First-principles data

compound	space group	system	method	remark	result
freestanding rutile-type TiO$_2$ (P42/mnm) nanosheet with (101) faces and a thickness of 5 cation layers	-	bare surfaces	r2SCAN+rVV10	not checked against measurements	effective coordination number (ECN) in cation layer 1 from the surface, top and bottom averaged 4.35; effective coordination number (ECN) in cation layer 2 from the surface, top and bottom averaged 5.9; effective coordination number (ECN) in cation layer 3 from the surface, top and bottom averaged 5.8
am-InGaZnO$_4$	-	O atom (bonded to 2 In and 1 Ga; to 3 In and 1 Ga without the defect; 3.08 Å from the defect) at an O vacancy (charge +2; the missing O was bonded to 3 In and 1 Zn; nearest metals In at 2.1 Å, Zn at 2.2 Å, In at 2.4 Å, In at 2.9 Å and Ga at 3.0 Å)	HSE06 on r2SCAN geometries	such values missed their lab check; a learned potential made the glass	electric quadrupole coupling constant C_Q of the O-17 nucleus 4.19 MHz
AlN	-	Sc$_{Al}$ center, 1e20 neutral defects per cm³ at 300 K, in the relaxation time approximation	HSE06 (partly with r2SCAN force constants) + T-matrix and Boltzmann transport	the same calculation in r2SCAN missed its lab check	phonon frequency at 50% cumulative lattice thermal conductivity 3.7 THz; MFP at the 50% point of the phonon thermal conductivity accumulation function 420 nm
amorphous SiO2 with 4.1 OH per nm²	-	reaction O-H* + Hf(NMe2)4 → O-Hf(NMe2)3* + HNMe2 (Hf(NMe2)4 = tetrakis(dimethylamido)hafnium) at a full inhibitor layer of pivalic acid (bound by tBuCOOH + OH* → C5H9O2* + H2O; 2.8 per nm²), 1.45 nm² cell	r2SCAN+rVV10	an unconfirmed saddle; one patch of a glass that a learned potential made; the slab has a lower form	transition-state Bader charge of the reacting O atom -1.60 e; transition-state Bader charge of the reacting H atom 0.46 e; transition-state Bader charge of the reacting Hf atom 2.49 e; transition-state Bader charge of the reacting N atom -1.17 e
3C-SiC	F-43m	Ta$_{i}$ center	DFT-r2SCAN	-	net atomic charge of Ta from Bader analysis, defect charge state +5 1.84 e; net atomic charge of Ta from Bader analysis, defect charge state +4 1.73 e; net atomic charge of Ta from Bader analysis, defect charge state +3 1.25 e; net atomic charge of Ta from Bader analysis, defect charge state +2 1.43 e; net atomic charge of Ta from Bader analysis, defect charge state 0 1.07 e
N dangling bond bonded to three Ga, close to the interface of Si$_3$N$_4$ on polar GaN faces	-	0.9 Å into the GaN from interface 2, the N face, (000-1), of GaN against Si3N4, total charge 0, reaction: N-H + H′2 → N-H′ + HH′	RPBE	one path at one site in one model; not checked against measurements	E$_{IS}$ − [E(neutral passivated site) + E(H$_2$, gas)] 0.51 eV; E(TS) w.r.t. isolated passivated site (q = 0) + gas-phase H$_2$ 2.61 eV; E$_{FS}$ relative to isolated neutral passivated site + H$_2$(g) 1.23 eV
Mo(N(CH3)2)4 adsorbed on Mo(110) precovered with 1.7 N(CH3)2 per nm²	-	lateral cell area: 1.75 nm²	RPBE//rev-vdW-DF2	the same calculation in rev-vdW-DF2 missed its lab check on clean surfaces; an adsorbed state may be short-lived	change in adsorption energy relative to the clean surface (positive = weaker binding) 0.70 eV
hydroxylated monoclinic ZrO2(001), with 7.5 bridging OH per nm²	-	etch step *Zr + *OH + HCl(g) → *Zr-Cl + H2O(g) (HCl turning OH into H2O), 1.07 nm² cell	RPBE//r2SCAN+rVV10	not checked against measurements	reactant adsorption energy (negative if bound) 0.01 eV; ΔE$_{rxn}$ with reactants and products at infinite separation -0.06 eV; net energy change from separated reactants to separated products at the best site located 0.07 eV; relative energy of the adsorbed product state (separated reactants = 0) -0.33 eV